formula	symmetry	system	method	result
AuPd3Fe2	P4/mmm	non-spin-polarized	DFT (r2SCAN)	near-Fermi-level density of states (DOS, window half-width ≈ 0.4 eV) 1.723 states/eV per atom
BaPtPb	P213	-	PET-MAD-S 1.6 (machine-learned potential)	formation energy from the elements -0.8 eV/atom
Ti2CdI4	C2/m	-	DFT (r2SCAN)	volume per atom 35 Å3/atom
C4H9AsO4S	Pc	-	r²SCAN+D4	volume per atom 11 Å3/atom
A15 SnTa3	-	-	DFT-PBEsol	formation energy from the elements -0.1 eV/atom
CrRb3Te4	I-43m	-0.5% biaxial strain parallel to (001)	SOGGA	near-Fermi-level density of states (DOS, window half-width ≈ 0.2 eV) 0.511 states/eV per atom; spin polarization near the Fermi level 99.82 %; highest spin magnetic moment among all atomic sites 1.409 Bohr magnetons; strain energy 0.186 meV atom⁻¹; mean in-plane stress (negative in compression) -0.148 GPa
Sn4Ti	Cmmm	-	r²SCAN+D3(BJ)	density 6.980 g/cm^3; nearest-neighbor distance averaged over all atoms 2.892 Å; lattice parameter along the a axis 6.378 Å; lattice constant b 12.71 Å; cell length c 3.067 Å; mean distance between the tin site and the 2 closest atoms 2.892 Å
Zr3AlC	Pm-3m	-0.5% biaxial strain in the (001) plane	DFT (r2SCAN)	density 5.670 g/cm^3; nearest-neighbor distance averaged over all atoms 2.438 Å; shortest Zr–X distance (X in the first shell) 2.248 Å; maximum first-shell bond length around zirconium 2.265 Å; strain perpendicular to the (001) plane 0.243 %
Sr2CaNBi	P4/mmm	-	DFT-PBEsol	volume per atom 26 Å3/atom
SnCdO2	P21/m	-	HSE06@PBE	theoretical energy band gap 1.2 eV
Au2NaAs	Cmcm	-	DFT (r2SCAN)	density 9.226 g/cm^3; nearest-neighbor distance averaged over all atoms 2.584 Å; lattice parameter along the a axis 4.717 Å; lattice constant b 9.863 Å; cell length c 7.611 Å; mean distance between the sodium site and the 16 closest atoms 3.510 Å
CoRh3	Pm-3m	-	DFT (r2SCAN)	near-Fermi-level density of states (DOS, window half-width ≈ 0.2 eV) 0.995 states/eV per atom; Fermi velocity averaged over the Fermi surface 4.056 10⁵ m/s; spin polarization near the Fermi level -33.96 %; highest spin magnetic moment among all atomic sites 2.265 Bohr magnetons
GaRuMn2N	P4/mmm	-	DFT (r2SCAN)	theoretical energy band gap 0.0 eV
PbMnSc	Pnma	-	AM05	near-Fermi-level density of states (DOS, window half-width ≈ 0.4 eV) 0.945 states/eV per atom; highest spin magnetic moment among all atomic sites 3.171 Bohr magnetons
Al2GaScO6	P-3m1	-	SevenNet-l3i5+D3(BJ) (machine-learned potential)	frequency of the lowest Γ-point optical mode (negative values denote imaginary frequencies) 113.2 cm-1
Al3PtY4	Pmm2	-4.5% biaxial strain parallel to (010)	TM	near-Fermi-level density of states (DOS, window half-width ≈ 0.2 eV) 0.820 states/eV per atom